DFT results

Task: estimate the VASP (PBE+U) result for Pd(100)|MgO|NiO|MgO at +0.5% strain.
Answer: work function Φ 3.37 eV, ordering energy E_order 75.4 meV and interfacial work of separation 0.695 J m-2